formula	method	ideal work of separation [J m-2]	d_min (film–substrate) [Å]	contact potential difference [eV]
LaB6(111) (Pm-3m) deposited on W(111) (Im-3m)	r2SCAN+rVV10	3.00	2.05	-0.425
Sc3InN(100) (Pm-3m) deposited on TiC(100) (Fm-3m)	r2SCAN+rVV10	3.94	2.22	-1.29